Calculated properties

- amorphous Al0.7Ta0.3O1.31N0.33/GaN heterojunction: r2SCAN with hybrid band edges (remark: a learned potential made the glass; this method failed a lab check: barrier for electrons) conduction-band offset ΔE_c (barrier for electrons) 1.837 eV
- orthorhombic YSi(010) on monoclinic Ba2Bi2O5(10-1): r2SCAN+rVV10 with HSE06 band edges (remark: this method failed a lab check: a barrier's change between two metals on one substrate) Schottky barrier Φ_n -0.12 eV, Schottky barrier Φ_p 2.85 eV
- CoPt3/3C-SiC(110) Schottky contact: r2SCAN with HSE06 band edges (remark: this method failed its lab check) Schottky barrier Φ_n 0.57 eV, Schottky barrier Φ_p 1.65 eV
- Im-3m Ta(110) on P213 ZrOS(110): r2SCAN+rVV10 with HSE06 band edges (remark: this method failed a lab check: a barrier's change between two metals on one substrate) Schottky barrier Φ_n 0.62 eV, Schottky barrier Φ_p 2.86 eV
- Ti3C2Cl2–ML TiS3 interface: r2SCAN+rVV10 with HSE06 band edges (remark: this method failed a lab check: a barrier's change between two contacts, against spectra) Schottky barrier Φ_n 0.34 eV, Schottky barrier Φ_p 0.775 eV
- La/CdTe(001) Schottky contact: r2SCAN with HSE06 band edges (remark: this method failed a lab check: a barrier's change between two contacts on one III–V crystal; this method failed a lab check: a barrier's change between two nitrides or other such compounds on Si or Ge) Schottky barrier Φ_n -0.21 eV, Schottky barrier Φ_p 1.46 eV
- tetragonal TiGa3(101) on SiO2(100) [P4_12_12]: r2SCAN+rVV10 with HSE06 band edges (remark: this method failed a lab check: a barrier's change between two metals on one substrate) Schottky barrier Φ_n 3.06 eV, Schottky barrier Φ_p 4.49 eV
- Pd2Si/InAlAs2(001) Schottky contact: r2SCAN with HSE06 band edges (remark: this method failed a lab check: a barrier's change between two contacts on one III–V crystal; this method failed a lab check: a barrier's change between two nitrides or other such compounds on Si or Ge) Schottky barrier Φ_n 0.58 eV, Schottky barrier Φ_p 0.78 eV
- Pm-3m TiIr3(100) on Fm-3m MgO(100): r2SCAN+rVV10 with HSE06 band edges (remark: this method failed a lab check: a barrier's change between two metals on one substrate) Schottky barrier Φ_n 3.78 eV, Schottky barrier Φ_p 2.92 eV
- amorphous Si0.7Ta0.3O2.15/Ge heterojunction: r2SCAN with hybrid band edges (remark: a learned potential made the glass; this method failed its lab check) conduction-band offset ΔE_c (barrier for electrons) 2.737 eV, valence-band offset ΔE_v (barrier for holes) 4.68 eV
- Pt/ZnTe(001) Schottky contact: r2SCAN with HSE06 band edges (remark: this method failed a lab check: a barrier's change between two contacts on one III–V crystal; this method failed a lab check: a barrier's change between two nitrides or other such compounds on Si or Ge) Schottky barrier Φ_n 1.22 eV, Schottky barrier Φ_p 0.74 eV
- trigonal PtSe2(0001) on trigonal La2O2S(01-11): r2SCAN+rVV10 with HSE06 band edges (remark: this method failed a lab check: a barrier's change between two metals on one substrate) Schottky barrier Φ_n 2.82 eV, Schottky barrier Φ_p 1.26 eV
- Fd-3m NdMg2(110) on Ia-3 Dy2O3(110): r2SCAN+rVV10 with HSE06 band edges (remark: this method failed a lab check: a barrier's change between two metals on one substrate; 4f levels left out) Schottky barrier Φ_n 0.86 eV, Schottky barrier Φ_p 4.63 eV
- Sc5Sn3/InGaP2(110) Schottky contact: r2SCAN with HSE06 band edges (remark: this method failed its lab check) Schottky barrier Φ_n 0.66 eV, Schottky barrier Φ_p 1.08 eV
- Rh2P/3C-SiC(100) Schottky contact: r2SCAN with HSE06 band edges (remark: this method failed its lab check) Schottky barrier Φ_n 0.94 eV, Schottky barrier Φ_p 1.28 eV
- cubic FeCo(110) on orthorhombic BaTiO3(010): r2SCAN+rVV10 with HSE06 band edges (remark: this method failed a lab check: a barrier's change between two metals on one substrate) Schottky barrier Φ_n 0.13 eV, Schottky barrier Φ_p 3.39 eV
- Sb(0001) in contact with KMgF3(110): r2SCAN+rVV10 with HSE06 band edges Schottky barrier Φ_n 3.91 eV
- Se_Si at the Er3Si5(0001)/Si(111) interface, 1.3×10¹⁴/cm²: HSE (remark: this method puts another site lower; a lone dopant may differ; an idealized interface; the same calculation in r2SCAN failed its lab check) electron barrier height 0.16 eV, Schottky barrier height to p-type material, φ_Bp 0.99 eV
- hexagonal Pd2Si(10-10) on cubic SiC2N4(100): r2SCAN+rVV10 with HSE06 band edges (remark: this method failed a lab check: a barrier's change between two metals on one substrate) Schottky barrier Φ_n 3.21 eV, Schottky barrier Φ_p 2.35 eV
- amorphous Y0.6Al0.4O1.5/SiGe heterojunction: r2SCAN with hybrid band edges (remark: a learned potential made the glass; this method failed its lab check) conduction-band offset ΔE_c (barrier for electrons) 2.081 eV, valence-band offset ΔE_v (barrier for holes) 3.243 eV
- NiSi0.5Ge0.5(10-1)/Si0.5Ge0.5(111) interface with Y substituted for Ni, 1.88×10¹⁴/cm²: r²SCAN (remark: another sort of site lies lower; a lone dopant may differ; an idealized interface; this method failed its lab check) electron barrier height 0.25 eV, Schottky barrier height to p-type material, φ_Bp 0.35 eV
- Rh(111) in contact with MgO(110): r2SCAN+rVV10 with HSE06 band edges Schottky barrier Φ_n 3.32 eV
- Zr3Au/InGaP2(110) Schottky contact: r2SCAN with HSE06 band edges (remark: this method failed its lab check) Schottky barrier Φ_n 0.70 eV, Schottky barrier Φ_p 1.03 eV
- substitutional Be on the Ga/In site at the TiN(001)/In0.5Ga0.5As(001) interface, 1.44×10¹⁴/cm²: r²SCAN (remark: the Fermi level reaches a band edge; an idealized interface; this method failed its lab check on Si and Ge) electron barrier height 0.37 eV, Schottky barrier height to p-type material, φ_Bp -0.08 eV
- TiNi/Si(111) Schottky contact: r2SCAN with HSE06 band edges (remark: this method failed its lab check) Schottky barrier Φ_n 0.36 eV, Schottky barrier Φ_p 0.76 eV
- Ni3Ga/GaN(10-10) Schottky contact: r2SCAN with HSE06 band edges (remark: this method failed its lab check) Schottky barrier Φ_n 1.44 eV, Schottky barrier Φ_p 1.71 eV
- Sb substituting for Ge or Si at the C49-TiSi2(010)/Si0.5Ge0.5(001) interface, 1.62×10¹⁴/cm²: r²SCAN (remark: a lone dopant may differ; an idealized interface; this method failed its lab check) electron barrier height 0.47 eV, Schottky barrier height to p-type material, φ_Bp 0.12 eV
- TiSi/Si(110) Schottky contact, with Pt segregated at the interface: r2SCAN with HSE06 band edges (remark: this method failed its lab check) Schottky barrier Φ_n 0.79 eV, Schottky barrier Φ_p 0.33 eV
- amorphous Al2Mg2O5/InSb heterojunction: r2SCAN with hybrid band edges (remark: a learned potential made the glass; this method failed its lab check) conduction-band offset ΔE_c (barrier for electrons) 3.139 eV, valence-band offset ΔE_v (barrier for holes) 3.437 eV
- YPd3 on 3C-SiC(001): r2SCAN with HSE06 band edges (remark: this method failed its lab check) Schottky barrier Φ_n 0.81 eV, Schottky barrier Φ_p 1.41 eV
- P63/mmc NiSb(0001) on R-3m YOF(0001): r2SCAN+rVV10 with HSE06 band edges (remark: this method failed a lab check: a barrier's change between two metals on one substrate) Schottky barrier Φ_n 1.89 eV, Schottky barrier Φ_p 4.77 eV
- RhO2 on H-terminated diamond(110): r2SCAN with HSE06 band edges (remark: this method failed its lab check) Schottky barrier Φ_n 4.89 eV, Schottky barrier Φ_p 0.41 eV